| formula | space group | system | functional | remark | result |
|---|---|---|---|---|---|
| clean aluminum (111) surface | - | reaction Me* → CH2* + H* (ligand's decomposition on a metal; following CH4 → Me* + H), 1.10 nm² surface cell | transition-state theory on r2SCAN+rVV10 | - | log10 k (k in s⁻¹) at 100 °C -10.6; log10 k (k in s⁻¹) at 200 °C -5.8; log10 k (k in s⁻¹) at 300 °C -2.7; log10 k (k in s⁻¹) at 400 °C -0.4 |
| HfZrO4 | Pc | C on O's site next to Si on Hf's site, polar orthorhombic phase, Hf and Zr in alternate (001) planes, charge -1, spin 1/2, on the O site with 2 Hf and 2 Zr at a mean 2.19 Å, about C1 symmetry, nucleus: Si with 3 O at 1.67 to 1.74 Å and 1 C at 1.87 Å, part of the defect, 1.87 Å from the atom with the most spin | PBEsol on HSE06 geometries | this charge is never the stable one; the isotropic part lacks core polarization | A_iso(²⁹Si) 40.2 MHz; b(²⁹Si) (A∥ = a + 2b) 1.01 MHz |
| Ru(10-10) with a terrace Cl coverage of 1.1 nm⁻² | - | etch step *RuO + *Cl → RuOCl(g) (the Ru is an adatom, and takes Cl from the terrace), 0.92 nm² surface cell | RPBE//r2SCAN+rVV10 | not checked against measurements; its electronic state is in doubt; r2SCAN+rVV10's magnetism here may be an artefact; the open-shell product is less sure | E_rxn to the isolated products 5.09 eV; ΔE_des of the gaseous product 5.03 eV; E_des of the product from its lowest-energy adsorbed state found 5.41 eV |
| a-InZnO (In:Zn = 2:1) | - | O atom (bonded to 3 In; to 4 In without the defect; 2.69 Å from the defect) at an O vacancy holding one H (charge -1; as H on metal; the missing O was bonded to 3 In; nearest metals In at 1.8 Å, In at 2.0 Å, In at 3.0 Å, In at 3.5 Å and Zn at 3.5 Å) | DFT-r2SCAN | not checked against measurements; a learned potential made the glass; it may ionize in a larger cell; metals trap two of the electrons, and in HSE06 such forms are almost never as stable as charge +1; includes a lasting rearrangement of the glass; without the cell's charged background, about 0.2 eV higher per unit of positive charge; with the core hole its sign may differ | initial-state ΔBE(O 1s) vs. the O mean in the defect-free film -0.36 eV; initial-state O 1s core-level binding energy shift relative to the same atom in the defect-free structure -0.31 eV |
| a-InZnO (In:Zn = 5:1) | - | O atom (bonded to 3 In; 2.87 Å from the defect) at an O vacancy (charge 0; the missing O was bonded to 4 In; nearest metals In at 1.9 Å, In at 1.9 Å, In at 2.3 Å, In at 2.4 Å and In at 3.8 Å) | HSE06 on r2SCAN geometries | such values missed their lab check; a learned potential made the glass; it may ionize in a larger cell | ¹⁷O quadrupolar coupling constant C_Q 6.84 MHz |
| amorphous Si2N2O with 1.7 NH2, 3.4 OH and 3.4 NH per nm² | - | etch step (*NH)2(*O)Si(OH) + HF(g) + NH3(g) → (*NH)2SiF(OH) + *OH + NH3(g) (HF breaking the Si-O back bond, with NH3 as the proton's relay), at the Si that starts bonded to O at 1.62, O at 1.66, N at 1.70 and N at 1.73 Å, whose 1.66 Å bond breaks, 1.18 nm² cell | r2SCAN+rVV10 | one patch of a glass that a learned potential made; one site of one small amorphous model; the surface is metastable, as it has a lower form | transition-state ZPVE relative to that of the separated reactants 0.27 eV |
| a free-standing (101) film of 6 cation layers cut from tetragonal (P42/nmc) HfO2 | - | indexed on a 3.6 × 3.6 × 5.2 Å cell, with 2 H2O taken up on each face, doped with 2 Gd for Hf and 1 O vacancy per 45 Å² cell, dopants in the outermost cation layer at the face with the lower vacuum level before doping | r2SCAN+rVV10 | not checked against measurements; includes the doped film's leaving its phase | energy of solution of bixbyite Gd2O3 with formation of monoclinic HfO2 -0.864 eV per Gd |
| hydroxylated α-cristobalite SiO2(101) (single silanols, 4.9 OH/nm²) | - | reaction O-SiHCl(OH)* + H2O → O-SiH(OH)2* + HCl (co-reactant's ligand exchange; following O-H* + SiHCl3 → O-SiHCl2* + HCl and then O-SiHCl2* + H2O → O-SiHCl(OH)* + HCl; the grafted Si is bonded to one O of the surface), 1.63 nm² supercell | transition-state theory on HSE06-D3(BJ)//r2SCAN+rVV10 | r2SCAN+rVV10 missed its lab check on barriers; a higher saddle may lie on the way | decadic logarithm of the unimolecular rate constant (s⁻¹) for reaction of the adsorbed complex at 300 °C 2.5; decadic logarithm of the unimolecular rate constant (s⁻¹) for reaction of the adsorbed complex at 400 °C 3.8 |
| amorphous indium gallium zinc oxide with an atomic ratio of In:Ga:Zn = 3:2:1 | - | O atom (bonded to 4 In; 3.61 Å from the defect) at interstitial H (charge -1; as a hydroxyl; nearest metals Ga at 2.4 Å, Ga at 2.5 Å, Zn at 2.5 Å, In at 2.7 Å and In at 2.7 Å) | HSE06 on r2SCAN geometries | such values missed their lab check; a learned potential made the glass; it may ionize in a larger cell; metals trap two of the electrons, and in HSE06 such forms are almost never as stable as charge +1 | ¹⁷O quadrupolar coupling constant C_Q 3.66 MHz |
| c-boron nitride | - | vanadium atom occupying a B lattice site, charge 0, spin 1, about Td symmetry, nucleus: B with 4 N at 1.52 to 1.58 Å, 2.61 Å from the atom with the most spin, mean of 12 alike | PBEsol on HSE06 geometries | - | isotropic component of the boron-11 hyperfine interaction 7.90 MHz; b(¹¹B) (A∥ = a + 2b) 1.36 MHz; ¹¹B quadrupolar coupling constant C_Q 0.32 MHz; Voronoi spin population of the atom 0.012 electrons |
| loss of CH3 from adsorbed Ta(CH3)3Cl2, giving Ta(CH3)2Cl2* and CH3*, on Si-terminated TaSi2(10-12) already carrying 3.9 N(CH3)2 per nm² | - | surface cell area 1.53 nm² | optB88-vdW//rev-vdW-DF2 | the same calculation in rev-vdW-DF2 missed its lab check on clean surfaces' barriers; the layer rearranges into a higher form than its reference, and a lower one may exist; getting through the layer probably has a higher barrier; it binds differently on the clean surface | E_TS(covered) − E_TS(clean), both relative to the gas phase 2.62 eV |
| corundum (aluminum(III) oxide) | - | (La_Al + C_O) complex, charge +1, spin 1/2, about C1 symmetry, nucleus: Al with 6 O at 1.83 to 2.03 Å, 2.53 Å from the atom with the most spin | PBEsol on HSE06 geometries | this charge is never the stable one; the sign means little, as η is near 1 | ²⁷Al nuclear quadrupole coupling constant (NQCC) 2.03 MHz |
| m-hafnium(IV) oxide | - | (Cu_i + Sc_Hf) complex, charge 0, atom: Cu with 5 O at 2.00 to 2.25 Å, 1 Sc at 2.44 Å and 2 Hf at 2.65 to 2.82 Å, part of the defect | PBEsol ΔSCF on r2SCAN geometries | such values missed their lab check, which had only other elements | ΔE_B(Cu 2p) relative to Cu_Hf (q = -3) 2.40 eV |
| HfSiO4 | I41/amd | Co on Hf's site, charge +1, spin 3, about C1 symmetry, nucleus: Hf with 8 O at 2.07 to 2.28 Å, 3.87 Å from the atom with the most spin | r2SCAN on HSE06 geometries | a lower, rearranged state exists; the ground state is unsure | Voronoi spin population of the atom -0.010 electrons |
| substitutional N on an O site near the amorphous Al2O3/amorphous InGa3Zn2O8 interface | - | site in the amorphous Al2O3 film, 0.7 Å off interface 1, CN = 3 (Al) | DFT-HSE06 | one site in one model | net spin moment, q = -1 0.00 μ_B; nearest-neighbour distance of the N atom (N–Al), q = -1 1.810 Å; IAO-based partial atomic charge on N at total charge -1 -1.13 e |
| alpha-gallium mononitride | - | Os_Ga, charge +2, spin 1/2, about Cs symmetry, nucleus: Ga with 4 N at 1.92 to 2.03 Å, 3.29 Å from the atom with the most spin, mean of 2 alike | r2SCAN on HSE06 geometries | - | ⁶⁹Ga nuclear quadrupole coupling eQV_zz/h 26.0 MHz; Voronoi spin population of the atom 0.008 electrons |